Task: estimate the r²SCAN+rVV10 with HSE06 band edges result for a WO3(001)/La2Si2O7(011) stack.
Answer: band offset VBM(WO3) − VBM(La2Si2O7) -1.48 eV and band offset CBM(WO3) − CBM(La2Si2O7) -6.77 eV

Task: estimate the r²SCAN+rVV10 result for Cu(111) on Al-ended Nb2AlC(0001) (211 MAX structure) (remark: this method failed its lab check).
Answer: work of separation 3.51 J/m^2, work of adhesion W_ad (at most 2γ_metal) 3.51 J/m^2 and θ_c 27 degrees

Q: What does r²SCAN+rVV10 give for SrMg2Sb2(0001)/Gd3BiO3(100)?
A: The work of separation is 1.02 J/m^2, the minimum interfacial distance is 1.98 Å and the interface dipole potential step ΔV is 0.25 eV.

Task: estimate the r²SCAN+rVV10 result for IrO2(110)/PrMg2(100).
Answer: work of separation 4.30 J/m^2, minimum interfacial distance 1.94 Å and Φ(IrO2) − Φ(PrMg2) 2.98 eV

Task: estimate the r²SCAN+rVV10 with HSE06 band edges result for a NbSb2(20-1) contact on SrHCl(001) (remark: this method failed a lab check: a barrier's change between two metals on one substrate).
Answer: Schottky barrier height for electrons 2.93 eV and Schottky barrier height for holes 2.11 eV

Task: estimate the r²SCAN result for HfO2 with an Os3Ta metal gate (remark: a learned potential made the glass).
Answer: work function of the metal surface exposed by separating the interface 4.486 eV and ideal work of separation with unrelaxed surfaces 2.676 J/m^2

Q: What does r²SCAN with HSE06 band edges give for Al2O3 with a largely disordered Al3Ru metal gate, with 2 O/nm² at the interface (remark: a learned potential made the glass; doubtful)?
A: The Schottky barrier height for holes is 4.602 eV.

Task: estimate the r²SCAN+rVV10 result for an AlP(110)/CuInS2(110) stack, fit 2 (remark: this method missed its lab check).
Answer: band offset VBM(AlP) − VBM(CuInS2) -0.83 eV and band offset CBM(AlP) − CBM(CuInS2) 0.70 eV

Task: estimate the r²SCAN+rVV10 result for PtSTe on ZrSeS (remark: unreliable, as it has next to no gap).
Answer: adhesion energy 14.67 meV/Å^2, d_interlayer 3.552 Å and potential step due to the interface dipole -0.263 eV

Task: estimate the r²SCAN+rVV10 with HSE06 band edges result for a CaSO4(010)/LuN(100) stack.
Answer: band offset VBM(CaSO4) − VBM(LuN) -5.07 eV and band offset CBM(CaSO4) − CBM(LuN) 2.09 eV

Q: What does r²SCAN+rVV10 with HSE06 band edges give for a Mg(0001) contact on Pd3P2S8(0001) (remark: this method failed a lab check: a barrier's change between two metals on one substrate)?
A: The Schottky barrier height for electrons is 0.51 eV and the Schottky barrier height for holes is 2.01 eV.

Task: estimate the r²SCAN+rVV10 result for Ca3GeO(110)/Ag2GeS3(010).
Answer: work of separation 1.97 J/m^2, minimum interfacial distance 1.85 Å and interface dipole potential step ΔV -1.80 eV